Simulation summary

HSE06 gives zinc-blende CdSe in F-43m (+3% uniaxial strain along [111]) a calculated smallest direct gap of 1.401 eV. In experiments on unstrained CdSe (zincblende, F-43m), the band gap is 1.7 eV (300 K).
r2SCANh predicts that ordered NaCaP0.5As0.5 in #99 has a calculated smallest direct gap of 2.264 eV.
MS-B86bl predicts that Pb3ZnSe4 in I-42m has a calculated smallest direct gap of 1.012 eV.
HSE12+SOC gives Na3TeF in Pm-3m (-0.8% biaxial strain in the (001) plane) a calculated smallest direct gap of 3.549 eV, an energy relative to the unstrained cell of 0.571 meV/atom and a mean in-plane stress, positive in tension of -0.571 GPa.
HSE12 predicts that YGa3N4 in #121 has a calculated smallest direct gap of 3.539 eV.
HSE06 gives 6H-SiC in P63mc (+1% biaxial strain in the (10-10) plane) a calculated smallest direct gap of 4.123 eV. Experimentally, unstrained SiC (3C, F-43m) has a smallest direct gap of 5.8 eV (X5v-X1c critical point transition, assigned with band calculation, reflectivity).
GW (G₀W₀@r2SCAN) gives Mg2ZnO3 in #187 (biaxially strained by -1% in the (0001) plane) a calculated smallest direct gap of 4.670 eV.
HSE12 gives Sc2Se2Te in #71 (biaxially strained by +1% in the (100) plane) a calculated smallest direct gap of 2.431 eV.
evGW0@r2SCAN gives Sr3GeO4 in #38 a calculated smallest direct gap of 3.575 eV.
M06-SX gives beta-CuAlO2 a calculated smallest direct gap of 2.493 eV.
HSE06 gives InGaBP3 in #156 (-3% uniaxial deformation along [0001], cell otherwise fixed) a calculated smallest direct gap of 0.866 eV.
HSE06 predicts that Sn2F3I in #63 has a calculated smallest direct gap of 3.450 eV.